DFT results

Calculations on calcium mercury oxide (CaHgO2) (space group R-3m, No. 166) with HSE06, of the electrons alone, at long wavelengths yield a birefringence of 0.258 and a refractive index of 1.898. With r²SCAN, of the electrons alone, we obtain for gallium(III) sulfide (space group Cmc21, No. 36) a birefringence of 0.078 and a refractive index of 2.370. In experiments on Ga2S3 (β, monoclinic, Cc), the size of the birefringence is 0.0239 (single crystal). With r²SCAN, of the electrons alone, at long wavelengths, we obtain for K2AgP (space group Cmcm) a birefringence of 0.594 and a refractive index of 2.441. With r²SCAN, of the electrons alone, at long wavelengths, we obtain for rubidium thallium sulfide (RbTlS) (space group P3m1, No. 156) a birefringence of 0.240. Calculations on RbBF4 (space group F-43m) with r²SCAN, of the electrons alone, at long wavelengths yield a birefringence of 0.000 and a refractive index of 1.335. In the lab, RbBF4 (Pnma) shows a refractive index of 1.333 (at 589 nm). Calculations on potassium beryllium fluoride (K3Be2F7) (space group C2, No. 5) with r²SCAN, of the electrons alone, at long wavelengths yield a birefringence of 0.007 and a refractive index of 1.368. Calculations on sodium indium telluride (NaInTe2) (space group R-3m, No. 166) with r²SCAN, of the electrons alone, at long wavelengths yield a birefringence of 0.578 and a refractive index of 2.958. With r²SCAN, of the electrons alone, at long wavelengths, we obtain for cesium lithium silver telluride (Cs3LiAg2Te3) (space group P3m1, No. 156) a birefringence of 0.508 and a refractive index of 2.348. Calculations on potassium copper arsenide (K2CuAs) (space group Cmcm, No. 63) with r²SCAN, of the electrons alone, at long wavelengths yield a birefringence of 0.545 and a refractive index of 2.447. With r²SCAN, of the electrons alone, at long wavelengths, we obtain for ThNF (space group P-3m1) a birefringence of 0.317 and a refractive index of 2.178. Calculations on calcite (calcium carbonate) with HSE06, of the electrons alone, at long wavelengths yield a birefringence of 0.159 and a refractive index of 1.587. As measured, CaCO3 (R-3c) has a size of the birefringence of 0.17 (calcite, at 589 nm) and a refractive index of 1.6 (calcite, approximate). Calculations on Li2IBr (space group P4/nmm) with r²SCAN, of the electrons alone yield a birefringence of 0.020 and a refractive index of 1.876. With r²SCAN, of the electrons alone, at long wavelengths, we obtain for TlAcSnCl6 (space group P3) a birefringence of 0.073 and a refractive index of 2.021. Calculations on Ti(SeO3)(SeO4) (space group P3) with r²SCAN, of the electrons alone, at long wavelengths yield a birefringence of 0.225 and a refractive index of 1.964. With r²SCAN, of the electrons alone, at long wavelengths, we obtain for K2Se2Te (space group Cmc21, No. 36) a birefringence of 1.295 and a refractive index of 2.767. Calculations on monoclinic wolframite scandium niobate with r²SCAN, of the electrons alone, at long wavelengths yield a birefringence of 0.124 and a refractive index of 2.234.